Simulation summary

When hexagonal YRhZn in P-62m is calculated with r2SCAN meta-GGA, the wavelength of the reflectance dip is 620 nm and the reflectivity at the bottom of the spectral dip is 54 %.
When tetragonal Ti4Mn in I4/m is calculated with r2SCAN meta-GGA, the wavelength of the reflectance dip is 690 nm and the reflectivity at the bottom of the spectral dip is 53 %.
When tetragonal ScMgNi2 in P4/mmm is calculated with r2SCAN meta-GGA, the wavelength of the reflectance dip is 520 nm and the reflectivity at the bottom of the spectral dip is 39 %.
When CuTe in P-3m1 is calculated with r2SCAN+rVV10, the wavelength of the reflectance dip is 420 nm and the reflectivity at the bottom of the spectral dip is 15 %.
We ran r2SCAN+rVV10 on monoclinic La4GaTe2Se in P2/m and found that its wavelength of the reflectance dip is 420 nm and its reflectivity at the bottom of the spectral dip is 22 %.
We ran r2SCAN meta-GGA on hexagonal LaIr3AuB in P6/mmm and found that its wavelength of the reflectance dip is 520 nm and its reflectivity at the bottom of the spectral dip is 44 %.
We ran r2SCAN meta-GGA on orthorhombic BaIrB in Cmce and found that its wavelength of the reflectance dip is 660 nm and its reflectivity at the bottom of the spectral dip is 41 %.
When cubic U3Ni3Sn4 in I-43d is calculated with r2SCAN meta-GGA, the wavelength of the reflectance dip is 410 nm and the reflectivity at the bottom of the spectral dip is 43 %.
When tetragonal Ti5NbZn2 in I4/mmm is calculated with r2SCAN meta-GGA, the wavelength of the reflectance dip is 390 nm and the reflectivity at the bottom of the spectral dip is 48 %.
We ran r2SCAN meta-GGA on Cu3Te2 in P21/m and found that its wavelength of the reflectance dip is 660 nm and its reflectivity at the bottom of the spectral dip is 23 %.
When hexagonal Ti4CuSnN2 in P-6m2 is calculated with r2SCAN meta-GGA, the wavelength of the reflectance dip is 660 nm and the reflectivity at the bottom of the spectral dip is 50 %.
When tetragonal La2Pd2Te in P4/mbm is calculated with r2SCAN+rVV10, the wavelength of the reflectance dip is 510 nm and the reflectivity at the bottom of the spectral dip is 40 %.